* As1 Fe1 Li1 in P4/nmm, (100) facet, 7.6 Å thin film: revPBE work function 3.78 eV
* Zr3Ti2N5 in C2/m, (100) surface, 14.2 Å film: GGA-PBEsol work function 2.94 eV
* AuCu3-type YIn3 in Pm-3m, (111) surface, 5.3 Å film: rVV10 work function 3.72 eV
* Au2 Ga2 In1 in P6₃/mmc, (0001) facet, 6.4 Å thin film: GGA-PBEsol (remark: doubtful: the k-mesh, or the interpolation on it, may be too coarse) work function 4.18 eV